[r²SCAN] wurtzite GaN co-doped with Ca (8.33% of cation sites) and Nb (4.17% of cation sites), stress-free, one quasi-random Ga42Ca4Nb2N48 cell (remark: not checked against measurements): static permittivity perpendicular to c (at fixed strain) = 10.46, static permittivity along c (at fixed strain) = 11.70